DFT results

crystal	functional	remark	adsorption energy at the step's foot, from the free atom (negative if bound) [eV]
Ru/Cu(111) (single adatom, B step, triangular microfacet)	r²SCAN+rVV10	this method missed its lab check on metal adatoms; the adatom is metastable, as it's lower once it enters or rearranges the surface	-4.461
lone Ru adatom at an A step (square microfacet) of Ru(0001), with Ti at every third step-edge site	r²SCAN+rVV10	this method missed its lab check on metal adatoms; the adatom is metastable, as it's lower once it enters or rearranges the surface; the slab's magnetism may be an artefact; the added element's arrangement is assumed	-6.416
single Ir adatom at an Ru-substituted B-type step of Ir(111), with every second edge atom replaced by Ru	DFT-PBEsol	the same calculation in r2SCAN+rVV10 missed its lab check on metal adatoms; the added element's arrangement is assumed	-7.445
Mo/Rh(111) (single adatom, B step, triangular microfacet)	RPBE	the same calculation in r2SCAN+rVV10 missed its lab check on metal adatoms; the adatom is metastable, as it's lower once it enters or rearranges the surface	-5.095